Simulation summary

Task: estimate the PBEsol result for hexagonal HfMoN2 in P-6m2, No. 187.
Answer: density of states within about 0.4 eV of the Fermi level 0.427 states/eV per atom

Task: estimate the rVV10 result for a sheet of Cu2CrS4 in P-42m (3 layers).
Answer: electron affinity 5.27 eV